- SiCl + I channel of gas-phase SiClI dissociation: CCSD(T)//ωB97X-D3(BJ) (remark: not checked against measurements) bond dissociation energy at 0 K 2.86 eV